Computed values

[GFN1-xTB (tight binding)] 4H-SiC, relaxed from P63mc: total energy with respect to the P3m1 structure = 7.02 meV per atom
[PET-OMat-S (machine-learned potential)] rock-salt HgS in Fm-3m: total energy with respect to the P3m1 structure = 164.5 meV per atom
[DFT-PBEsol] zinc-blende SiSn: total energy with respect to the P3m1 structure = 1.92 meV per atom